DFT results

At the r²SCAN+rVV10 with HSE06 band edges level, the cubic TiN (100)/cubic CuI (100) interface (remark: this method failed a lab check: a barrier's change between two metals on one substrate) shows an electron Schottky barrier of 0.952 eV and a hole Schottky barrier of 1.60 eV.